DFT results

Within r2SCAN+rVV10, monoclinic BS2 in No. 14 is found to have a vibrational free energy (50 K) of 75 meV/atom, a vibrational free energy (100 K) of 72 meV/atom, a vibrational free energy (200 K) of 60 meV/atom, a vibrational free energy (298 K) of 41 meV/atom, a vibrational free energy (600 K) of -52 meV/atom and a vibrational free energy (1000 K) of -229 meV/atom.